First-principles data

## La3Mg7Ag4 (C2/m, No. 12)
r2SCAN meta-GGA results
average Bader charge of La: 1.24 e
average Bader charge of Mg: 1.02 e
average Bader charge of Ag: -2.71 e

## Cs3K2CuP2 (R-3m, No. 166)
r2SCAN+rVV10 shifted to the HSE06 gap results
calculated absorption onset relative to the band gap: 0.02 eV
optical absorption edge at 10 μm⁻¹ (direct transitions only): 2.61 eV
direct absorption coefficient at 589 nm: 0.00 per μm
ideal solar cell efficiency for a 0.5 μm thick absorber with direct absorption only: 19.8 %

## AsSe2 (C2, No. 5)
r2SCAN meta-GGA results
E_g (r2SCAN, no SOC): 1.30 eV

## ScPd6Ag (P4/mmm)
r2SCAN meta-GGA results
reflectance at 450 nm: 65 %
reflectance at 550 nm: 55 %
reflectance at 633 nm: 49 %
reflectance at 650 nm: 50 %

## CuHgSI (Pna21, No. 33)
r2SCAN+rVV10 results
shear modulus: 13.2 GPa
Young's modulus: 35.6 GPa
Poisson's coefficient ν: 0.35
density: 6.81 g cm⁻³
bulk modulus −V(∂P/∂V): 40.4 GPa
A^U: 0.30
lab value: CuHgSI (orthorhombic, low-temperature): density = 6.71 g/cm³

## PdIn5S8 (F-43m, No. 216)
r2SCAN meta-GGA results
relative change in magnetic moment per unit volumetric strain, (dM/M)/(dV/V): 0.18
bulk modulus −V(∂P/∂V): 77.2 GPa

## Y3In4 (Immm, No. 71)
r2SCAN meta-GGA results
d_NN(In–In): 2.81 Å
shortest Y–In bond length: 3.20 Å

## TiAlGe (P4/nmm, No. 129)
r2SCAN meta-GGA results
reflectance at 450 nm: 52 %
reflectance at 550 nm: 50 %
reflectance at 633 nm: 51 %
reflectance at 650 nm: 51 %